Computed values

DFT-PBE run on Co5Sn4Zr18 (Pm, monoclinic) finished: energy of formation = -0.37 eV/atom